Calculated properties

When a two-dimensional (2D) nanosheet of triclinic NbS₃ (2 layers thick) is calculated with vdW-DF-cx, the E_vac − E_CBM is 4.4 eV.
We ran r2SCAN on Se substituting for S in a sheet of ZrS2 (5.56% Se) and found that its E_vac − E_CBM is 5.2 eV.
We ran LDA on a (101̄0)-cut slab of GaF₃ (gallium fluoride) (t ≈ 7 Å, outermost F atoms replaced with Br) and found that its E_vac − E_CBM is 4.4 eV.
When the (0 1 0) facet of monoclinic Pb₃SnS₄ (lead tin sulfide) in P2₁/m, no. 11 (t_film = 8.3 Å) is calculated with LDA, the E_vac − E_CBM is 3.7 eV.